* Cu2 Rb2 S1 Te1 in Immm, no. 71: r²SCAN volume 38.5 A^3/atom